Computed values

Compound & System & Method & Remark & Closest-approach distance at 1 eV [angstrom] \\
\hline
an isolated pair of neutral Y and Cd atoms & lowest electronic state found, head-on collision, by centre-of-mass energy & scalar-relativistic MP2 & not checked against measurements; less sure, as one determinant describes the pair poorly & 2.484 \\